Calculated properties

1. ZnSr₃ON₂ [P4/mmm, tetragonal]: DFT-r2SCAN u_rms of Sr along c at 298 K 0.081 angstrom, rms vibrational amplitude of strontium in a direction perpendicular to c at 298 K 0.085 angstrom, u_rms of Zn along c at 298 K 0.079 angstrom, rms vibrational amplitude of zinc in a direction perpendicular to c at 298 K 0.091 angstrom, u_rms of O along c at 298 K 0.084 angstrom, rms vibrational amplitude of oxygen in a direction perpendicular to c at 298 K 0.109 angstrom
2. Li₂BaSiO₄ (lithium barium orthosilicate) [P6₃cm, hexagonal]: DFT-r2SCAN wavenumber of the most intense Raman band 842 cm^-1, % of total integrated Raman intensity in the dominant peak 19, Raman efficiency dS/dΩ of the most intense line 16 ×10⁻⁹ per cm per sr, sum of the scattering efficiencies of all Raman lines 88 ×10⁻⁹ per cm per sr, average electronic dielectric constant 2.92